DFT results

amorphous GaZnO_x (Ga/Zn = 1/5), Zn atom (bonded to 4 O at 1.94 to 2.00 Å) (the highest in coupling of 3 such), defect-free quenched configuration #7 by DFT-r2SCAN (remark: such values missed their lab check; a learned potential made the glass) → ⁶⁷Zn quadrupolar coupling constant C_Q 10.0 MHz, electric field gradient asymmetry parameter 0.46
amorphous GaZnO_x (Ga/Zn = 1/2), Zn atom (bonded to 3 O; to 4 O without the defect; 2.28 Å from the defect) at an O vacancy holding two H (charge 0; as two H on metals; the missing O was bonded to 4 Zn; nearest metals Zn at 1.6 Å, Zn at 1.8 Å, Zn at 2.3 Å, Zn at 2.6 Å and Zn at 3.4 Å) by DFT-r2SCAN (remark: such values missed their lab check; a learned potential made the glass) → ⁶⁷Zn quadrupolar coupling constant C_Q 45.4 MHz, electric field gradient asymmetry parameter 0.62